DFT results

Within r²SCAN, ordered Ta0.25Nb0.75 (Fm-3m, No. 225) (at the lattice parameters of TaW3) is found to have a DOS within ~0.2 eV of E_F of 1.208 states/eV per atom and a mean Fermi speed of 6.116 10⁵ m/s.
Within PBE, La3Ti3Al2C2 (P4mm) is found to have a DOS within ~0.2 eV of E_F of 0.785 states/eV per atom.
Within HSEsol, Sc2InGaO6 (R3) is found to have a computed energy gap of 5.32 eV.
Within rev-vdW-DF2, Sn2PtS4Se2 (P-3m1) is found to have an electron effective mass m* of 0.33 m0.